Calculated properties

## HI* on Mo(111)
detailed balance with unit sticking on optB88-vdW//rev-vdW-DF2 results
remark: the same calculation in rev-vdW-DF2 missed its lab check on binding energies
log10 of the thermal desorption rate constant k_des in s⁻¹ at 200 °C: 7.2
log10 of the thermal desorption rate constant k_des in s⁻¹ at 300 °C: 8.5
log10 of the thermal desorption rate constant k_des in s⁻¹ at 400 °C: 9.4